{"formula": "hydroxylated (-111) surface of monoclinic HfO2 with 2.3 terminal and 2.3 bridging OH groups per nm²", "case": "surface Hf atom (bonded to 6 O, and to O of the adsorbate; 1.6 Å below the adsorbate-free surface's top heavy atom) beside the adsorbed product of the step O-H* + Hf(MeCp)2Me(OMe) → O-Hf(MeCp)Me(OMe)* + MeCpH, coverage 0.76 per nm²", "xc": "PBEsol ΔSCF on r2SCAN+rVV10 geometries", "remark": "its lab check passed, but had no case like this; its calibration, in a metal, may not carry over; the product may have lower forms; less sure for a transition metal in a compound", "Hf 4f7/2 core-level binding energy (CLBE, from the surface's pre-adsorption vacuum level, aligned to one measured peak) [eV]": 21.11}